α-cristobalite SiO₂ (101) with silanol number αOH = 4.9 nm⁻² (single silanols), N atom (in C6H17HfN2S; bonded to 2 C and Hf; one of 2 alike) of the adsorbed product of the step O-Hf(NEtMe)3* + H2S → O-Hf(NEtMe)2(SH)* + HNEtMe (earlier: Hf(NEtMe)4 binds at O-H and loses NEtMe as HNEtMe), surface coverage 0.61 nm⁻² | PBEsol ΔSCF on r2SCAN+rVV10 geometries (remark: its lab check passed, but had no case like this; the product may have lower forms) | N 1s BE (vs. E_vac of the adsorbate-free surface, one-point calibration to experiment): 402.96 eV
hydroxylated monoclinic HfO2(-111), with 2.3 terminal OH and 2.3 bridging OH per nm², N atom (in C2CoNO3; bonded to O and Co) of the adsorbed product of the step Co(CO)3(NO) → Co(CO)2(NO)* + CO, coverage 0.76 per nm² | r2SCAN ΔSCF on r2SCAN+rVV10 geometries (remark: its lab check passed, but had no case like this; the product may have lower forms; less sure, as electrons probably drifted into a level that the hole pulls down) | N 1s BE (vs. E_vac of the adsorbate-free surface, one-point calibration to experiment): 406.63 eV
O-precovered Ru(0001) (0.25 ML, hcp sites, 2×2), N atom (bonded to 2 C and Hf; N-C 1.45 to 1.46 Å, N-Hf 2.06 Å) of intact adsorbed Hf(NEt2)4, surface coverage 0.57 nm⁻² | RPBE ΔSCF on r2SCAN+rVV10 geometries (remark: its lab check passed, but had no case like this; a charge-transfer final state, so the main line may lie higher) | BE(N 1s) relative to the Fermi edge with single-line experimental calibration: 397.15 eV
hydroxylated (001) surface of anatase TiO₂ with 4.7 terminal OH groups per nm², N atom (in C11H24N3Zr; bonded to 2 C and Zr; N-C 1.44 to 1.45 Å, N-Zr 2.11 Å) of reacted ZrCp(NMe2)3 (turned into C11H24N3Zr (with H from the slab, on O)), surface coverage 0.78 nm⁻² | PBEsol ΔSCF on r2SCAN+rVV10 geometries (remark: its lab check passed, but had no case like this; the real surface's full reconstruction is left out; other products may be lower) | N 1s BE (vs. E_vac of the adsorbate-free surface, one-point calibration to experiment): 402.62 eV
clean (101̄0) surface of GaN, surface N atom (bonded to 3 Ga, and to Ga of the adsorbate; level with the adsorbate-free surface's top heavy atom; one of 2 alike) beside reacted GaMe3 (split into CH3Ga (on Ga and N) and 2 × CH3 (on Ga)), surface coverage 1.01 nm⁻² | HSE06 ΔSCF on r2SCAN+rVV10 geometries (remark: its lab check passed, but had no case like this; other products may be lower) | N 1s BE (vs. E_vac of the adsorbate-free surface, one-point calibration to experiment): 401.76 eV | nitrogen 1s core-electron binding energy shift (ΔCEBE) from the same level in the substrate: -0.03 eV
clean β-Ga₂O₃(010) surface, N atom (bonded to 2 C and Hf, and to Ga of the surface; N-C 1.49 to 1.50 Å, N-Hf 2.22 Å, N-surface Ga 2.02 Å) of intact adsorbed Hf(NMe2)4, surface coverage 0.73 nm⁻² | HSE06 ΔSCF on r2SCAN+rVV10 geometries (remark: its lab check passed, but had no case like this; the surface is metastable, as it has a lower form; partly dissociated, with a bond stretched by over 18%; a bond of the surface opens) | N 1s BE (vs. E_vac of the adsorbate-free surface, one-point calibration to experiment): 404.94 eV
pristine copper (111) substrate, N atom (in a molecule with no bond to the surface; bonded to 3 C) of intact adsorbed NEt3, surface coverage 1.14 nm⁻² | PBEsol ΔSCF on r2SCAN+rVV10 geometries (remark: its lab check passed, but had no case like this; a charge-transfer final state, so the main line may lie higher) | BE(N 1s) relative to the Fermi edge with single-line experimental calibration: 398.99 eV
hydroxylated m-ZrO₂(001) at a bridging OH coverage of 7.5 nm⁻², N atom (in C6H18HfN3; bonded to 2 C and Hf; one of 2 alike) of the adsorbed product of the step O-H* + Hf(NMe2)4 → O-Hf(NMe2)3* + HNMe2, surface coverage 0.93 nm⁻² | PBEsol ΔSCF on r2SCAN+rVV10 geometries (remark: its lab check passed, but had no case like this; the product may have lower forms) | N 1s BE (vs. E_vac of the adsorbate-free surface, one-point calibration to experiment): 402.45 eV
NH-terminated TiN(111) (1 ML of NH on the sites of the next N layer), surface N atom (bonded to H and Ti, and to N of the adsorbate; 1.1 Å above the adsorbate-free surface's top heavy atom) beside adsorbed atomic N, surface coverage 1.08 nm⁻² | PBEsol ΔSCF on r2SCAN+rVV10 geometries (remark: its lab check passed, but had no case like this; an idealized termination; a bond of the surface opens) | BE(N 1s) relative to the Fermi edge with single-line experimental calibration: 397.81 eV | nitrogen 1s core-electron binding energy shift (ΔCEBE) from the same level in the substrate: 0.38 eV
clean (101̄0) surface of AlN, surface N atom (bonded to 4 Al; 0.1 Å below the adsorbate-free surface's top heavy atom) beside intact adsorbed W(CO)6, surface coverage 1.08 nm⁻² | HSE06 ΔSCF on r2SCAN+rVV10 geometries (remark: its lab check passed, but had no case like this; at best metastable, as a reacted form is lower; a bond of the surface opens) | N 1s BE (vs. E_vac of the adsorbate-free surface, one-point calibration to experiment): 401.08 eV | nitrogen 1s core-electron binding energy shift (ΔCEBE) from the same level in the substrate: -0.04 eV
distorted cubic TaN(100) without adsorbates, surface N atom (bonded to 4 Ta, and to Si of the adsorbate; 0.4 Å above the adsorbate-free surface's top heavy atom) beside reacted SiMe3(OMe) (split into C3H9Si (on N) and CH3O (on Ta)), surface coverage 0.65 nm⁻² | RPBE ΔSCF on r2SCAN+rVV10 geometries (remark: its lab check passed, but had no case like this; the thin slab distorts; the surface is metastable, as it has a lower form; the slab is probably too thin, so it may be 0.4 eV off; other products may be lower) | BE(N 1s) relative to the Fermi edge with single-line experimental calibration: 398.05 eV | nitrogen 1s core-electron binding energy shift (ΔCEBE) from the same level in the substrate: -0.40 eV